{"formula": "(101)-oriented TiNb2Mo3 surface", "sg": "P4/mmm", "case": "12.0 Å thin film", "xc": "DFT-PBEsol", "work function φ [eV]": 3.76}